DFT results

compound; system; theory; remark; result
SiO2(101) (α-cristobalite) with a surface hydroxyl density of 4.9 nm⁻² in the form of single silanols; "etch step (*CH2)(*O)2SiF + H(g) → (*O)2SiF• + *CH3 (H• breaking the Si-C back bond, from the C side; CH2 in place of one of the site's O neighbours), 1.63 nm² cell"; ωB97M-V//r²SCAN+rVV10 with a CCSD(T) cluster correction; not checked against measurements; adsorption energy E_ads prior to reaction, with negative values for exothermic adsorption 0.01 eV
Si(110) surface with all other surface sites capped by H; reaction GeH3C4H9(g) → GeH2C4H9* + H* (dissociative adsorption) at two bonded surface atoms (bare Si and bare Si), 1.25 nm² cell; RPBE//r²SCAN+rVV10; not checked against measurements; "E_ads of the unreacted molecule (negative = bound) 0.20 eV; reaction energy ΔE, separated reactants → product, at the most favorable site found -1.64 eV"